Calculated properties

[RPBE] the (431) twin boundary in θ-CuAl2 (remark: not checked against measurements): EGB = 0.417 J/m²
[transition-state theory on optB88-vdW//r2SCAN+rVV10] amorphous MoO3 with 4.1 OH per nm² (a model of molybdenum's native oxide), reaction O-H* + Ru(tmm)(CO)3 → O-Ru(CO)3(tmm·H)* (Ru(tmm)(CO)3 = tricarbonyl(trimethylenemethane)ruthenium) at a full inhibitor layer of acetic acid (bound by AcOH + OH* → C2H3O2* + H2O; 4.1 per nm²), less one molecule per cell,, 1.46 nm² cell, gas at 10 Pa (remark: not checked against measurements; a structure isn't fully relaxed; from a constrained structure, not a true saddle; one patch of a glass that a learned potential made; the reference layer relaxed to a lower form; with estimated vibrations): Ea(from adsorbed state, 250 °C) in the Arrhenius rate law = 0.96 eV, base-10 logarithm of the unimolecular rate constant from the adsorbed state in s⁻¹ at 250 °C = 3.9, log10(k_rev/s⁻¹) at 250 °C = 2.9, log₁₀ of the forward reaction rate per surface site (s⁻¹) at 250 °C, back reaction ignored = -3.7
[CCSD(T) with measured sublimation enthalpies] reaction IrCp(CO)2(g) + 10 HCOOH(g) → Ir(s) + 17 CO(g) + 15/2 H2(g) + 5 H2O(g): reaction enthalpy ΔH at T = 298 K = 8.60 eV
[scalar-relativistic PBE0] isolated neutral Mn–W atom pair, lowest electronic state found, relative to the separated-atom limit (remark: not checked against measurements): pair potential V(r) at r = 0.3 Å = 10172.6 eV, pair potential V(r) at r = 0.35 Å = 6756.2 eV, pair potential V(r) at r = 0.4 Å = 4576.9 eV, pair potential V(r) at r = 0.45 Å = 3181.5 eV, pair potential V(r) at r = 0.5 Å = 2273.8 eV, pair potential V(r) at r = 0.6 Å = 1227.1 eV
[r2SCAN+rVV10] layered hexagonal (held flat) Al0.83Sc0.17N with In on 8.33% of the cation sites, stress-free, one quasi-random Al36Sc8In4N48 cell (remark: not checked against measurements): a-axis length = 3.394 Å, c = 4.293 Å
[r²SCAN] Mo3Al in Pm-3n, off-center H on Al's site: relaxation volume V_rel calculated with a supercell of 216 lattice sites = -4.8 Å3, shortest defect–Mo distance = 1.95 Å, off-centre displacement of the H defect atom from its site = 1.18 Å, Q_Bader(H), defect atom = -0.40 e
[LAK + Boltzmann transport with a constant mean free path] Y5Si3 in P63/mcm, r2SCAN structure (remark: the same calculation in r2SCAN missed its lab check): low-field ordinary Hall constant at 295 K for a field applied along the a direction (positive if hole-like) = -10.3 ×10⁻¹⁰ m³/C, low-field ordinary Hall coeff. (295 K, B ∥ c, n-type negative) = -26.4 ×10⁻¹⁰ m³/C, low-field ordinary Hall constant at 295 K, averaged over field directions (positive if hole-like) = -15.7 ×10⁻¹⁰ m³/C
[r2SCAN+rVV10//rev-vdW-DF2] reaction Ru(PhEt)* + O* → Ru(cyclo[C(CH2CH2)CHCHCHCHCH])* + OH* on Ru(10-15), PhEt: ethylbenzene (remark: this method puts whole depositions too far uphill): ΔEr (each adsorbed species calculated separately) = 0.07 eV